| Formula | Space group | Method | Closest approach in energy of the top valence band to the next lower band around the VBM [eV] | Smallest principal effective mass of holes [m0] | Hole effective mass in the heaviest direction [m0] | Splitting between the spin-up and spin-down valence band maxima [eV] | Splitting between the top two valence bands at the VBM [eV] |
|---|---|---|---|---|---|---|---|
| lutetium scandium oxide LuScO₃ | P6₃cm | r2SCAN | 0.03 | 2.31 | 5.79 | 0.00 | 0.11 |